Task: estimate the DFT-HSE06 result for the (101) surface plane of tetragonal O₂Tb₂Te (space group I4/mmm) (film thickness 3.7 Å).
Answer: electron affinity 1.48 eV